Hf₂Nb₃V₃S₁₂ (No. 1) by PBEsol → B_0 64 GPa
Ni₂CuGa₃ (No. 164) by PET-OMat-S (machine-learned potential) → B_0 133 GPa